Simulation summary

[HSE06] Si vacancy near the Al2O3/Si(001) interface, 0.2 Å into the Si from interface 1, the upper (001) face of Si against Al2O3, at a site bonded to 2 O + 2 Si, Fermi level at the VBM of Si, against Si (remark: one site in one model; includes a wider rearrangement of the stack; the carrier is trapped on other atoms nearby; its rebonding leaves an atom further out short of a bond; not checked against measurements): E_f (q = -2) = 4.17 eV